Simulation summary

[transition-state theory on r2SCAN+rVV10] amorphous WO3 with 4.1 OH per nm² (a model of tungsten's native oxide), tetraisopropoxohafnium adsorbed, 1.46 nm² cell (remark: not checked against measurements; one patch of a glass that a learned potential made): Arrhenius activation energy for molecular desorption (250 °C) = 2.32 eV, log10 of the attempt frequency for molecular desorption in s⁻¹ at 250 °C = 23.0, log10 of the molecular desorption rate constant in s⁻¹ at 150 °C = -4.6, log10 of the molecular desorption rate constant in s⁻¹ at 250 °C = 0.7, log10 of the molecular desorption rate constant in s⁻¹ at 350 °C = 4.3, log10 of the molecular desorption rate constant in s⁻¹ at 450 °C = 6.8
[DD-PBE0 + transition-state theory with r2SCAN prefactors] oxygen vacancy in amorphous In–Zn–O (In:Zn = 1:5), 150-atom sample no. 6 (remark: a learned potential made the glass; not checked against measurements): log₁₀(D / cm² s⁻¹) at 100 °C for EF = E_CBM, including trapping at q = 0 = -17.3, log₁₀(D / cm² s⁻¹) at 200 °C for EF = E_CBM, including trapping at q = 0 = -13.9, log₁₀(D / cm² s⁻¹) at 300 °C for EF = E_CBM, including trapping at q = 0 = -11.8, log₁₀(D / cm² s⁻¹) at 400 °C for EF = E_CBM, including trapping at q = 0 = -10.3
[HSE06 on r2SCAN geometries] low-density amorphous structure of InGaZnO4 at 5.24 grams per cubic centimetre, In atom (bonded to 5 O; 3.47 Å from the defect) at interstitial H (charge -1; as a hydroxyl; nearest metals Zn at 2.7 Å, In at 2.7 Å, Ga at 3.0 Å, Ga at 3.1 Å and In at 3.2 Å) (remark: such values missed their lab check, which had only other elements; a learned potential made the glass; metals trap two of the electrons, and in HSE06 such forms are almost never as stable as charge +1; includes a lasting rearrangement of the glass): ¹¹⁵In NQCC (C_Q) = 228 MHz
[r2SCAN + defect scattering theory] orthorhombic PdSi (palladium monosilicide) [Pnma], off-center substitutional O at the Si site (remark: not checked against measurements): isotropic average of the dilute-limit defect resistivity per at.% = 36.6 μΩ cm per at.%, residual resistivity increase per at.% of defects along [100], dilute limit = 21.9 μΩ cm per at.%, residual resistivity increase per at.% of defects along [010], dilute limit = 38.5 μΩ cm per at.%, dilute-limit defect resistivity per at.% for current along c = 49.4 μΩ cm per at.%
[rev-vdW-DF2//PBE0-D3(BJ)] gas-phase reaction F2 → 2 F (remark: not checked against measurements): ΔHr(T = 298 K) = 219.6 kJ/mol
[PBEsol on r2SCAN geometries] an extra Cu atom in amorphous W64B20N16, relaxed from the largest voids, mean over sites (remark: the same calculation in r2SCAN missed its lab check; a learned potential made the glass; single hops understate the barrier to diffusion): minimum single-hop barrier = 1.69 eV, transition-state solution energy for the easiest hop, relative to bulk copper = 2.49 eV
[r2SCAN ΔSCF on r2SCAN+rVV10 geometries] amorphous Al2O3 surface at a coverage of 7.2 OH per nm², surface Al atom (bonded to 5 O, and to N of the adsorbate; 2.0 Å below the adsorbate-free surface's top heavy atom) beside intact adsorbed aniline, coverage 0.90 per nm² (remark: one small patch, and a learned potential made the glass; the surface is metastable, as it has a lower form): Al 2p3/2 CLS relative to the substrate component = 0.56 eV, initial-state component of the Al 2p3/2 binding energy shift with respect to the substrate line = 0.53 eV, relaxation contribution to the Al 2p3/2 chemical shift with respect to the substrate peak = 0.03 eV
[scalar-relativistic r2SCAN] an isolated pair of neutral He and Lu atoms, lowest electronic state found, relative to the separate atoms (remark: not checked against measurements): interaction energy ΔE_int at 1.4 Å = 4.476 eV, interaction energy ΔE_int at 1.5 Å = 3.004 eV, interaction energy ΔE_int at 1.6 Å = 2.046 eV, interaction energy ΔE_int at 1.8 Å = 1.028 eV, interaction energy ΔE_int at 2 Å = 0.596 eV, interaction energy ΔE_int at 2.2 Å = 0.392 eV
[r2SCAN+rVV10//rev-vdW-DF2] NO bound to the (001) face of β-Mo2N terminated by both molybdenum and nitrogen (remark: the same calculation in rev-vdW-DF2 missed its lab check): adsorption energy E_ads (negative = bound) = -3.85 eV, E_form (ref. NH3(g), H2O(g), H2(g)) = 0.60 eV
[r2SCAN] Al3Sc [Pm-3m], Nb on Sc's site: relaxation volume in a 216-site supercell = -7.1 Å^3, minimum interatomic distance between the defect atom and Al = 2.87 Å, net atomic charge of the Nb defect atom from Bader analysis = -0.17 e
[harmonic transition-state theory on RPBE//rev-vdW-DF2] reaction SiCl2* → SiCl* + Cl* on Ni/Si-terminated NiSi(111) precovered with 3.5 Cl per nm², 1.16 nm² cell (remark: the saddle has no imaginary mode on a rigid slab; the surface itself rearranges; the layer rearranges into a higher form than its reference, and a lower one may exist): log10 of the forward rate coefficient in s⁻¹ at 200 °C = 7.4, log10 of the forward rate coefficient in s⁻¹ at 300 °C = 8.3, log10 of the forward rate coefficient in s⁻¹ at 400 °C = 8.9, base-10 logarithm of the per-site reverse rate constant in s⁻¹ at 300 °C and unit coverages = 3.1
[r2SCAN] ZrSi2 [Cmcm] (remark: not checked against measurements): electron-phonon coupling strength λ = 0.225, a-axis transport EPC constant = 0.225, transport electron-phonon coupling constant λtr along b = 0.227, transport electron-phonon coupling constant λtr along c = 0.221, Allen-Dynes logarithmic average phonon frequency = 27.7 meV